Simulation summary

Calculations on Mg2La2Sb2N (I4/mmm) with r2SCAN yield a density of electronic states g(E) within roughly 0.2 eV on either side of the Fermi level of 0.331 states/eV per atom.
Calculations on a (100) slab of GePd4 (Cmmm) (d_slab = 8.0 Å) with rev-vdW-DF2 yield a WF of 4.86 eV.
With DD-r2SCANH, we obtain for O_i^0 in Ba2O7PV (Cm) (calculated in a cell of 33 atoms) a calculated largest gap near E_F of 6.564 eV and a calculated energy gap between occupied and unoccupied states of 6.564 eV.
Calculations on CdHg2SSeTe (Imm2) with r2SCAN yield an avg. distance from Hg to its 4 NNs of 2.733 Å.